First-principles data

At the PBEsol level, the band of the bend of OH bonded to Hf and Si (one mode per cell) at the reacting site before the step O-HfCl3* + O → O-HfOCl2* + Cl (earlier: HfCl4 binds at O-H and loses Cl as HCl) on α-cristobalite SiO2(101) with 4.9 single silanols per nm² (1.6 nm² cell) (remark: not checked against measurements) shows an infrared intensity (per cell, field normal to the surface) of 110 km/mol.